Mg2In9Bi (P4/mmm), Ca substituting for Mg, 1 in 4 by mBEEF (remark: doubtful: it includes the strain energy of another functional's geometry) => ΔE_sub -1.2 eV
NbNi2Zn3 (P4/mmm, no. 123) by DFT (PBEsol) => DOS within ~0.2 eV of EF 0.508 states/eV per atom